Calculated properties

Task: estimate the hybrid DFT (HSE06) result for the Mg-Y-Au compound Mg3YAu4 [No. 123] (constrained to the Mg3YPd4 lattice) (remark: doubtful: the k-mesh, or the interpolation on it, may be too coarse).
Answer: average DOS within approximately ±0.2 eV of the Fermi level 0.291 states/eV per atom

Q: What does WC give for copper silicide (Cu2Si) [No. 225] (constrained to the Cu2Ge lattice)?
A: The average DOS within approximately ±0.2 eV of the Fermi level is 0.394 states/eV per atom and the average v_F is 10.23 10⁵ m/s.

Task: estimate the N12-SX result for titanium tantalum antimonide (TiTa2Sb) [No. 40] (remark: doubtful: the average over energy may be far from the value at the Fermi level itself, and can even change the other way).
Answer: average DOS within approximately ±0.2 eV of the Fermi level 0.664 states/eV per atom

Q: What does HSE12s give for ordered Sn0.5Ge2.5C [No. 35]?
A: The average DOS within approximately ±0.2 eV of the Fermi level is 0.065 states/eV per atom.

Task: estimate the TM result for magnesium lanthanum nitride (MgLa3N) [No. 221] (constrained to the MgY3N lattice).
Answer: average DOS within approximately ±0.2 eV of the Fermi level 0.762 states/eV per atom

Task: estimate the LDA (VWN) result for B19 NbPt (uniaxially strained by +1.6% along [001], zero transverse strain).
Answer: average DOS within approximately ±0.2 eV of the Fermi level 0.885 states/eV per atom and average v_F 3.922 10⁵ m/s

Q: What does DFT (r2SCAN) give for the Mo-Pt-Cu compound MoPt2Cu [No. 123]?
A: The average DOS within approximately ±0.2 eV of the Fermi level is 0.507 states/eV per atom and the average v_F is 5.627 10⁵ m/s.

Q: What does DFT (LDA) give for MgAg2Cu [I4/mmm] (-1.2% biaxial strain in the (110) plane)?
A: The average DOS within approximately ±0.2 eV of the Fermi level is 0.286 states/eV per atom, the average v_F is 12.11 10⁵ m/s, the ΔE vs. the undeformed cell is 2.182 meV/atom and the average in-plane stress (tensile positive) is -1.936 GPa.

Task: estimate the HSE12s result for Al3Ga2N4As [No. 160].
Answer: average DOS within approximately ±0.2 eV of the Fermi level 0.091 states/eV per atom

Q: What does hybrid DFT (HSE06) give for ordered Lu3Al0.5Ga0.5N [No. 225]?
A: The average DOS within approximately ±0.2 eV of the Fermi level is 0.336 states/eV per atom, the G_VRH is 80.65 GPa, the VRH-averaged elastic modulus E is 191.8 GPa, the elastic stiffness coefficient c11 is 219.8 GPa, the elastic stiffness coefficient c12 is 44.25 GPa and the elastic stiffness coefficient c44 is 76.22 GPa.

Task: estimate the hybrid DFT (HSE06) result for erbium bismuth nitride (Er2BiN2) [No. 139].
Answer: average DOS within approximately ±0.2 eV of the Fermi level 0.382 states/eV per atom, spin polarization near E_F -1.69 % and largest atomic spin magnetic moment 2.976 Bohr magnetons

Task: estimate the BEEF-vdW result for LuHBr [No. 166] (remark: doubtful: the average over energy may be far from the value at the Fermi level itself, and can even change the other way).
Answer: average DOS within approximately ±0.2 eV of the Fermi level 0.158 states/eV per atom

Task: estimate the r²SCAN+rVV10 result for the Hf-Ta-Co-Ni compound HfTaCoNi [No. 38].
Answer: average DOS within approximately ±0.2 eV of the Fermi level 0.428 states/eV per atom and average v_F 3.513 10⁵ m/s

Q: What does r²SCAN+D4 give for distrontium copper trioxide (Sr2CuO3) [No. 71] (biaxial ε_∥ = -1%, (010) plane)?
A: The average DOS within approximately ±0.2 eV of the Fermi level is 0.112 states/eV per atom.

Q: What does N12 give for the Pd-Pt-Cu compound Pd2PtCu [No. 123]?
A: The average DOS within approximately ±0.2 eV of the Fermi level is 1.483 states/eV per atom, the average v_F is 2.512 10⁵ m/s, the G_VRH is 58.23 GPa, the VRH-averaged elastic modulus E is 158.4 GPa, the elastic stiffness coefficient c11 is 301.1 GPa and the elastic stiffness coefficient c12 is 110.4 GPa.

Task: estimate the DFT (LDA) result for RhPdAg4 [Pmmm].
Answer: average DOS within approximately ±0.2 eV of the Fermi level 0.578 states/eV per atom, spin polarization near E_F -19.54 % and largest atomic spin magnetic moment 0.431 Bohr magnetons